{"formula": "cubic SiC2N4", "sg": "Pn-3m, #224", "case": "Ag-for-Si substitution, substituted fraction x = 1/4", "xc": "DFT (r2SCAN)", "M_tot per cell [Bohr magnetons]": 1, "maximum local spin moment [Bohr magnetons]": 0.081}
{"formula": "tetragonal Rb2TeCl2Br4", "sg": "I4/m, #87", "case": "Sb-for-Te substitution, substituted fraction x = 1/4", "xc": "DFT-PBEsol", "M_tot per cell [Bohr magnetons]": 0.941, "maximum local spin moment [Bohr magnetons]": 0.163}
{"formula": "monoclinic HfO2", "sg": "P21/c", "case": "Cd substituting for Hf, 25% Cd", "xc": "DFT (LDA)", "M_tot per cell [Bohr magnetons]": 2, "maximum local spin moment [Bohr magnetons]": 0.405}
{"formula": "SnPtO4", "case": "neutral Sn vacancy in a sheet, 36-atom cell", "xc": "r2SCAN+D3(BJ)-ATM", "M_tot per cell [Bohr magnetons]": 4, "maximum local spin moment [Bohr magnetons]": 0.409}
{"formula": "monoclinic Pd2Au3Cu", "sg": "C2/m, #12", "case": "Co-for-Pd substitution (site 1 of 3), substituted fraction x = 1/12", "xc": "DFT-PBEsol", "remark": "doubtful", "M_tot per cell [Bohr magnetons]": 2.453, "maximum local spin moment [Bohr magnetons]": 2.017}
{"formula": "monoclinic Sn2OF5", "sg": "C2/m, #12", "case": "P-for-O substitution, substituted fraction x = 1/4", "xc": "r2SCAN+rVV10", "M_tot per cell [Bohr magnetons]": 1, "maximum local spin moment [Bohr magnetons]": 0.548}
{"formula": "2H-ScCuO2", "sg": "P63/mmc, #194", "case": "Mo-for-Sc substitution, substituted fraction x = 1/8", "xc": "AK13", "M_tot per cell [Bohr magnetons]": 2.998, "maximum local spin moment [Bohr magnetons]": 2.661}
{"formula": "orthorhombic WCl2Br2", "sg": "Immm, #71", "case": "neutral W-on-Br antisite (site 1 of 2), simulation box of 30 atoms", "xc": "B3LYP", "M_tot per cell [Bohr magnetons]": 1.003, "maximum local spin moment [Bohr magnetons]": 0.887}
{"formula": "zinc-blende HgSe", "sg": "F-43m", "case": "Re substituting for Hg, 1 in 16", "xc": "r2SCAN+rVV10", "remark": "doubtful: the moment doesn't fit the electron count, so bands are partly filled on this k-mesh", "M_tot per cell [Bohr magnetons]": 0.749, "maximum local spin moment [Bohr magnetons]": 0.179}
{"formula": "scheelite calcium tungstate", "case": "Sb-for-W substitution, 25% Sb doping", "xc": "DFT (LDA)", "M_tot per cell [Bohr magnetons]": 1.001, "maximum local spin moment [Bohr magnetons]": 0.168}
{"formula": "wurtzite-stannite Cu2MnSiS4", "case": "neutral Mn-site vacancy, simulation box of 32 atoms", "xc": "DFT (LDA)", "M_tot per cell [Bohr magnetons]": 13, "maximum local spin moment [Bohr magnetons]": 4.517}
{"formula": "rhombohedral Ba2LaTaO6", "sg": "R-3, #148", "case": "Cr-for-Ta substitution, substituted fraction x = 1/4", "xc": "DFT-PBEsol", "M_tot per cell [Bohr magnetons]": 1, "maximum local spin moment [Bohr magnetons]": 0.902}
{"formula": "trigonal zirconium molybdate", "sg": "P-3m1, #164", "case": "As-for-Mo substitution, 25% As doping", "xc": "rev-vdW-DF2", "M_tot per cell [Bohr magnetons]": 1.003, "maximum local spin moment [Bohr magnetons]": 0.459}
{"formula": "monoclinic In4S3Se3", "sg": "Cm, #8", "case": "neutral In-site vacancy (site 3 of 4), simulation box of 30 atoms", "xc": "DFT-PBEsol", "M_tot per cell [Bohr magnetons]": 1, "maximum local spin moment [Bohr magnetons]": 0.340}
{"formula": "BaTiP2S8", "sg": "P-3", "case": "neutral Cu interstitial, 36-atom cell", "xc": "rev-vdW-DF2", "remark": "doubtful", "M_tot per cell [Bohr magnetons]": 0.000, "maximum local spin moment [Bohr magnetons]": 0.000}
{"formula": "Rb2CuF5", "sg": "P4/mmm", "case": "neutral Rb vacancy, 32-atom cell", "xc": "EV93", "remark": "doubtful", "M_tot per cell [Bohr magnetons]": 0.002, "maximum local spin moment [Bohr magnetons]": 0.789}
{"formula": "Cu2CrSe4", "case": "Bi-for-Cu substitution in a sheet, substituted fraction x = 1/8", "xc": "r2SCAN+rVV10", "M_tot per cell [Bohr magnetons]": 2, "maximum local spin moment [Bohr magnetons]": 1.572}
{"formula": "triclinic Ga8Se3S5", "sg": "P1, #1", "case": "neutral Ga-site vacancy (site 1 of 8), simulation box of 32 atoms", "xc": "PBEsol+D3", "remark": "doubtful", "M_tot per cell [Bohr magnetons]": 0.916}
{"formula": "Ca3SnF2", "sg": "Cmcm", "case": "neutral Sn vacancy, 24-atom cell", "xc": "r2SCAN+D3(BJ)", "M_tot per cell [Bohr magnetons]": 2, "maximum local spin moment [Bohr magnetons]": 0.042}
{"formula": "tetragonal rutile vanadium dioxide", "case": "Lu-for-vanadium substitution, substituted fraction x = 1/8", "xc": "hybrid DFT (HSE06)", "M_tot per cell [Bohr magnetons]": 6, "maximum local spin moment [Bohr magnetons]": 1.070}
{"formula": "trigonal Hf2Zr3CrN6", "sg": "P-3m1, #164", "case": "Mo-for-Hf substitution, substituted fraction x = 1/6", "xc": "r2SCAN+rVV10", "remark": "doubtful", "M_tot per cell [Bohr magnetons]": 7.433}
{"formula": "hexagonal gallium(III) sulfide", "case": "Bi-for-S substitution (site 3 of 3), substituted fraction x = 1/18", "xc": "DFT (LDA)", "M_tot per cell [Bohr magnetons]": 0.989, "maximum local spin moment [Bohr magnetons]": 0.241}
{"formula": "trigonal Zn8SeTe7", "sg": "P3m1, #156", "case": "neutral H interstitial, simulation box of 48 atoms", "xc": "DFT-PBEsol", "remark": "doubtful: the moment doesn't fit the electron count, so bands are partly filled on this k-mesh", "M_tot per cell [Bohr magnetons]": 0.521, "maximum local spin moment [Bohr magnetons]": 0.128}
{"formula": "cubic lithium oxide", "sg": "Fm-3m, #225", "case": "Cd-for-Li substitution, 6.25% Cd doping", "xc": "revTPSS", "remark": "doubtful: the moment doesn't fit the electron count, so bands are partly filled on this k-mesh", "M_tot per cell [Bohr magnetons]": 0.530, "maximum local spin moment [Bohr magnetons]": 0.081}